Computed values

rev-vdW-DF2 gives the reaction Ru(CH2CHCHCH2)(PhEt)* + O* → Ru(CH2CHCHCH)(PhEt)* + OH* on Ru(10-11) (PhEt: ethylbenzene) a length of the breaking C-H bond in the transition state of 1.46 angstrom, a transition-state H–O distance for the bond being formed of 1.28 angstrom, an abs(ν_imag) at the TS, rigid slab of 1596 cm-1, a total net Bader charge of the adsorbed species in the TS geometry of -1.33 e and a change in forward activation energy on including zero-point energy of -0.13 eV.